DFT results

Calculations on NaAgCu2O4 (P-1) with Boltzmann equation in r2SCAN+U yield a share of the lattice thermal conductivity that is tunnelling between modes at 300 K by the Boltzmann equation in r2SCAN+U of 1.98 %.
Calculations on CaVP4O12 (C2/c, monoclinic) with Boltzmann equation in r2SCAN+U yield a share of the lattice thermal conductivity that is tunnelling between modes at 300 K by the Boltzmann equation in r2SCAN+U of 43.20 % and a mean width of the phonons, as a share of their frequency, in r2SCAN+U at 300 K of 5.6 %.
With Boltzmann equation in r2SCAN+U, we obtain for CuTiO3 (P-1, triclinic) a share of the lattice thermal conductivity that is tunnelling between modes at 300 K by the Boltzmann equation in r2SCAN+U of 6.55 % and a mean width of the phonons, as a share of their frequency, at 300 K by the Boltzmann equation in r2SCAN+U of 2.55 %.
With Boltzmann equation in r2SCAN+U, we obtain for TlCuO (I4/m, tetragonal) a share of the lattice thermal conductivity that is tunnelling between modes at 300 K by the Boltzmann equation in r2SCAN+U of 23.20 %, a ratio of the best direction's lattice thermal conductivity to the worst's at 300 K by the Boltzmann equation in r2SCAN+U of 1.07, a lattice thermal conductivity in its worst direction at 300 K by the Boltzmann equation in r2SCAN+U of 0.64 W/(m K), a mean width of the phonons, as a share of their frequency, at 300 K by the Boltzmann equation in r2SCAN+U of 6.11 % and a mean lattice thermal conductivity at 300 K by the Boltzmann equation in r2SCAN+U of 0.65 W/(m K).
Calculations on Fe4O3F5 (Cmcm, orthorhombic) with Boltzmann equation in r2SCAN+U yield a share of the lattice thermal conductivity that is tunnelling between modes at 300 K by the Boltzmann equation in r2SCAN+U of 12.58 % and a mean width of the phonons, as a share of their frequency, at 300 K by the Boltzmann equation in r2SCAN+U of 2.33 %.
With Boltzmann equation in r2SCAN+U, we obtain for K2Cu3(SeO3)4 (P-1, triclinic) a share of the lattice thermal conductivity that is tunnelling between modes at 300 K by the Boltzmann equation in r2SCAN+U of 36.00 % and a mean width of the phonons, as a share of their frequency, at 300 K by the Boltzmann equation in r2SCAN+U of 4.10 %.
Calculations on Sr7Mn4O15 (I4/mmm, tetragonal) with Boltzmann equation in r2SCAN+U yield a share of the lattice thermal conductivity that is tunnelling between modes at 300 K by the Boltzmann equation in r2SCAN+U of 8.69 % and a mean width of the phonons, as a share of their frequency, in r2SCAN+U at 300 K of 2.4 %.
With Boltzmann equation in r2SCAN+U, we obtain for SrW2O6 (C2/m, monoclinic) a share of the lattice thermal conductivity that is tunnelling between modes at 300 K by the Boltzmann equation in r2SCAN+U of 4.65 % and a mean width of the phonons, as a share of their frequency, at 300 K by the Boltzmann equation in r2SCAN+U of 2.10 %.
Calculations on BaCu3O4 (Cmmm, orthorhombic) with Boltzmann equation in r2SCAN+U yield a share of the lattice thermal conductivity that is tunnelling between modes at 300 K by the Boltzmann equation in r2SCAN+U of 6.46 % and a mean width of the phonons, as a share of their frequency, in r2SCAN+U at 300 K of 2.6 %.
Calculations on YCuO2 (P63/mmc, hexagonal) with Boltzmann equation in r2SCAN+U yield a share of the lattice thermal conductivity that is tunnelling between modes at 300 K by the Boltzmann equation in r2SCAN+U of 2.78 %, a ratio of the best direction's lattice thermal conductivity to the worst's at 300 K by the Boltzmann equation in r2SCAN+U of 1.60, a lattice thermal conductivity in its worst direction at 300 K by the Boltzmann equation in r2SCAN+U of 17.48 W/(m K), a mean width of the phonons, as a share of their frequency, at 300 K by the Boltzmann equation in r2SCAN+U of 1.56 % and a mean lattice thermal conductivity in r2SCAN+U at 300 K of 21.0 W/(m K).
With Boltzmann equation in r2SCAN+U, we obtain for Sr7Mn4O13 (P21/c, monoclinic) a share of the lattice thermal conductivity that is tunnelling between modes at 300 K by the Boltzmann equation in r2SCAN+U of 24.71 % and a mean width of the phonons, as a share of their frequency, at 300 K by the Boltzmann equation in r2SCAN+U of 2.71 %.
Calculations on MgV4O9 (P4/n, tetragonal) with Boltzmann equation in r2SCAN+U yield a share of the lattice thermal conductivity that is tunnelling between modes at 300 K by the Boltzmann equation in r2SCAN+U of 37.65 % and a mean width of the phonons, as a share of their frequency, in r2SCAN+U at 300 K of 6.5 %.
Calculations on V2SiO5 (Fddd, orthorhombic) with Boltzmann equation in r2SCAN+U yield a share of the lattice thermal conductivity that is tunnelling between modes at 300 K by the Boltzmann equation in r2SCAN+U of 6.89 % and a mean width of the phonons, as a share of their frequency, at 300 K by the Boltzmann equation in r2SCAN+U of 1.43 %.
With Boltzmann equation in r2SCAN+U, we obtain for CoAlB2O6 (C2/c, monoclinic) a share of the lattice thermal conductivity that is tunnelling between modes at 300 K by the Boltzmann equation in r2SCAN+U of 0.74 %, a ratio of the best direction's lattice thermal conductivity to the worst's at 300 K by the Boltzmann equation in r2SCAN+U of 1.51, a lattice thermal conductivity in its worst direction at 300 K by the Boltzmann equation in r2SCAN+U of 44.71 W/(m K), a mean width of the phonons, as a share of their frequency, at 300 K by the Boltzmann equation in r2SCAN+U of 0.35 % and a mean lattice thermal conductivity in r2SCAN+U at 300 K of 54.0 W/(m K).
Calculations on PbBiMnO4 (P-421c) with Boltzmann equation in r2SCAN+U yield a share of the lattice thermal conductivity that is tunnelling between modes at 300 K by the Boltzmann equation in r2SCAN+U of 42.10 % and a mean width of the phonons, as a share of their frequency, at 300 K by the Boltzmann equation in r2SCAN+U of 5.07 %.
With Boltzmann equation in r2SCAN+U, we obtain for LaNiO2(O2) (P-1, triclinic) a share of the lattice thermal conductivity that is tunnelling between modes at 300 K by the Boltzmann equation in r2SCAN+U of 2.73 % and a mean width of the phonons, as a share of their frequency, at 300 K by the Boltzmann equation in r2SCAN+U of 2.53 %.